Simulation summary

## zinc blende InP
PBE results
speed of sound (longitudinal, polycrystalline): 4.711 km s⁻¹
polycrystalline shear wave velocity: 2.620 km s⁻¹
θD^el: 291.6 K
observed: longitudinal speed of sound 5.13 km/s, transverse speed of sound 3.08 km/s, Debye temperature 321 K (zincblende, 300 K)

## Cd₄STe₅Zn₂ [#1]
PBEsol results
speed of sound (longitudinal, polycrystalline): 3.484 km s⁻¹
polycrystalline shear wave velocity: 1.741 km s⁻¹
θD^el: 186.9 K

## ordered Hf₀.₂₅Zr₀.₇₅O₂ [#1]
PBEsol results
speed of sound (longitudinal, polycrystalline): 7.016 km s⁻¹
polycrystalline shear wave velocity: 3.849 km s⁻¹
θD^el: 571.6 K

## Mg2TiGeO6 [R3]
PBEsol results
speed of sound (longitudinal, polycrystalline): 8.197 km s⁻¹
polycrystalline shear wave velocity: 4.523 km s⁻¹
θD^el: 696.5 K

## Cd₄SSe₂Te [#111]
PBEsol results
speed of sound (longitudinal, polycrystalline): 3.601 km s⁻¹
polycrystalline shear wave velocity: 1.665 km s⁻¹
θD^el: 182.8 K

## AlAs₃Ga₅NP₂ [#6]
PBEsol results
speed of sound (longitudinal, polycrystalline): 5.486 km s⁻¹
polycrystalline shear wave velocity: 3.101 km s⁻¹
θD^el: 380.2 K

## Al₃As₂GaSb₂ [#42]
PET-OMat-S (machine-learned potential) results
speed of sound (longitudinal, polycrystalline): 4.845 km s⁻¹
polycrystalline shear wave velocity: 2.783 km s⁻¹
θD^el: 307.5 K

## Ga4B2Sb5P [P1]
PET-MAD-S 1.6 (machine-learned potential) results
speed of sound (longitudinal, polycrystalline): 4.781 km s⁻¹
polycrystalline shear wave velocity: 2.872 km s⁻¹
θD^el: 331.9 K

## SnGeSi4 [C2221]
PET-OMAD-S (machine-learned potential) results
speed of sound (longitudinal, polycrystalline): 5.815 km s⁻¹
polycrystalline shear wave velocity: 3.280 km s⁻¹
θD^el: 384.9 K

## AlAs₃GaIn₂Sb [#6]
LDA results
speed of sound (longitudinal, polycrystalline): 4.390 km s⁻¹
polycrystalline shear wave velocity: 2.407 km s⁻¹
θD^el: 268.8 K

## Al₆As₃PSb₂ [#157]
PET-MAD-S 1.6 (machine-learned potential) results
speed of sound (longitudinal, polycrystalline): 5.474 km s⁻¹
polycrystalline shear wave velocity: 3.114 km s⁻¹
θD^el: 354.5 K

## Pt [#225]
PBE results
speed of sound (longitudinal, polycrystalline): 3.949 km s⁻¹
polycrystalline shear wave velocity: 1.635 km s⁻¹
θD^el: 220.2 K
observed: longitudinal speed of sound 3900 m/s (298 K), transverse speed of sound 1730 m/s (293 K), Debye temperature 237 K (calorimetric)

## Si3As4 [P-43m]
PBE+D3(BJ) results
speed of sound (longitudinal, polycrystalline): 5.303 km s⁻¹
polycrystalline shear wave velocity: 3.146 km s⁻¹
θD^el: 375.4 K

## ordered SiSe₀.₅S₁.₅ [#5]
PBE results
speed of sound (longitudinal, polycrystalline): 4.204 km s⁻¹
polycrystalline shear wave velocity: 2.582 km s⁻¹
θD^el: 293.2 K

## L12 Ag₃Au
r2SCAN results
speed of sound (longitudinal, polycrystalline): 3.529 km s⁻¹
polycrystalline shear wave velocity: 1.555 km s⁻¹
θD^el: 202.0 K

## AsBr₃Ca₃ [#221]
LDA results
speed of sound (longitudinal, polycrystalline): 4.577 km s⁻¹
polycrystalline shear wave velocity: 2.671 km s⁻¹
θD^el: 292.2 K